Simulation summary

## Se4 Sn1 W1 in C2/m
HSE06 results
calculated band gap Eg: 0.00 eV

## Hf4 La1 O14 Y3 in R3̄m
TPSSh results
calculated band gap Eg: 4.63 eV

## beta-GaS in P63/mmc, +1.5% uniaxial strain along [11-20], other dimensions held
r2SCAN0 results
calculated band gap Eg: 3.27 eV
expt.: unstrained GaS (P63/mmc): band gap = 2.53 eV

## BaPbBr in R-3m
SevenNet-0+D3(BJ) (machine-learned potential) results
formation energy: -1.46 eV per atom

## CaAgTeI in R-3m
rev-vdW-DF2 results
direction-averaged hole mass mh (harmonic mean): 0.502 mₑ

## Ga1 Ge1 Mn1 in P4/nmm, (001)-plane biaxial strain: -1%
PBEsol results
V/N: 14.3 Å³/atom

## La2 Mg1 in I4/mmm, pressure: 4.5 GPa
PBEsol results
calculated band gap Eg: 0.00 eV

## Ag5Cu3 in I4mm, -3% uniaxial strain along [100]
MS0 results
near-Fermi-level density of states (DOS, window half-width ≈ 0.2 eV): 0.255 states/eV per atom

## Ga1 In1 S1 Se1, 2D form, ε_biax = +1.5% in plane
LDA results
conduction-band effective mass: 0.32 mₑ

## Xe (xenon) in P6₃/mmc, pressure: 3 GPa
HSE06+D3 results
change in cell volume: -37.13 %

## C₂₄H₁₈N₆ in P1̄
PBEsol+D3 results
calculated band gap Eg: 0.18 eV

## As1 Be2 Ge2 P3 in C2
HSE06 results
calculated band gap Eg: 1.49 eV

## Nb2 S4 Te2 V1 in P3m1
HSE06+D3(BJ) results
net magnetic moment μ: 0.32 μB per atom

## Be1 Hg1 P1 in P6₃/mmc, same cell size and shape as NaBeP
PBEsol results
near-Fermi-level density of states (DOS, window half-width ≈ 0.2 eV): 0.283 states/eV per atom

## hexagonal iron germanide in P6/mmm, uniaxial strain ε = +1.6% along [112̄0]
rMS-RPBEl results
near-Fermi-level density of states (DOS, window half-width ≈ 0.2 eV): 0.655 states/eV per atom
spin polarization around the Fermi energy: -40.03 %
maximum local spin moment: 1.588 Bohr magnetons
expt.: unstrained FeGe (hexagonal, P6/mmm): ordered moment = 1.7 μB (for Fe, neutron diffraction)

## Bi3 Sb2 Te2 in C2/m
BEEF-vdW results
V/N: 37.3 Å³/atom